Simulation summary

formula & space group & functional & result \\
\hline
UCe$_{2}$S$_{5}$ & No. 62 & r²SCAN & distance to the convex hull 0.0 meV per atom; E$_{coh}$ 5.76 eV per atom; density 6.10 g/cm^3; SOC-corrected formation energy -2.248 eV per atom \\
Mg$_3$ZrAg$_4$ & No. 123 & r²SCAN & volume magnetization μ$_{0M}$ 0.061 T; P(E$_F$) 1 % \\
DyPtIn & P-62m & r²SCAN & Fermi-level density of states g(E$_F$) in the presence of SOC 0.74 per eV per atom \\
Y$_4$Rh$_9$Si$_5$ & No. 166 & r²SCAN & unscreened Drude plasma energy 3.29 eV; smallest principal Drude plasma energy ħω_p 2.31 eV; lowest plasmon energy ħω_pl 18.63 eV; plasmonic quality factor −ε$_1$/ε$_2$ at 633 nm 0.11; total solar absorptance of an opaque surface 39 %; visible light transmission (VLT) through a 10 nm film 24 % \\